Crystal; Symmetry; System; Theory; Remark; net magnetization [μ_B/atom]
HfNi3Zn4; I4/mmm; constrained to the HfTi3Zn4 lattice; LDA; -; 0.00
VIr2Ga; Fm-3m; -; LDA; -; 0.43
FePtCu2; P4mm; on the lattice of FeNiCu2; HSE; -; 0.84
MoVSe4; P-6m2; -; vdW-DF-C09; -; 0.13
Ir2MnGa; P4/mmm; on the lattice of Ir2ZnGa; r2SCAN+SOC; -; 1.08
LaMn2AlGaGe; P4mm; -; r²SCAN; doubtful: it relaxed to a cell whose proportions differ from the given one's by over 8%; 1.02
Sr4Mn4SnGe3; I4mm; -; HSE; not the ground state; 1.62
L12 CrNi3; Pm-3m; -; HSE; -; 1.27
NdNi4Ag; F-43m; -; PBEsol+SOC; doubtful: the run may have ended in a false, metastable or unconverged electronic or spin state; 0.01
BaCo2F6; P-31m; +1.6% strain applied along the [11-20] axis; r2SCAN0; -; 0.67
SrTiF5; C2/c; at a pressure of 6 GPa; r2SCANh; -; 0.14
Zr8Fe3Ge; P422; -; r2SCAN+rVV10; -; 0.29